First-principles data

We ran r2SCAN on a Zn atom (bonded to 4 O; 3.42 Å from the defect) at interstitial H (charge +1; as a hydroxyl; nearest metals Zn at 2.3 Å, In at 2.6 Å, Ga at 2.6 Å, Zn at 2.7 Å and In at 3.0 Å) in non-crystalline InGaZnO4 formed by cooling at 270 kelvin per picosecond (remark: such values missed their lab check; a learned potential made the glass) and found that its quadrupole coupling C_Q of ⁶⁷Zn is -22.4 MHz and its field-gradient asymmetry η is 0.65.